Calculated properties

| formula | symmetry | functional | average volume per atom [Å3/atom] |
|---|---|---|---|
| Al2InN3 | Cc, no. 9 | HSE06 hybrid DFT | 11.8 |